DFT results

| crystal | space group | system | functional | remark | result |
|---|---|---|---|---|---|
| BaAgSn | P-6m2 | - | DFT-r2SCAN | without LO-TO splitting | highest-frequency Γ mode without LO–TO splitting 128 cm^-1 |
| Sc4PdNi2Cu | R-3m | - | MACE-MPA-0 (machine-learned potential) | - | incompressibility 98 GPa |
| CaSnI4 | C2/m | - | HSE06+BSE | - | 589 nm refractive index with excitonic contributions included 2.728 |
| B2 IrAl | - | uniaxial [001] strain of -1.5% | PET-OMat-S (machine-learned potential) | - | frequency of the lowest Γ-point optical mode (negative values denote imaginary frequencies) 280.7 cm^-1 |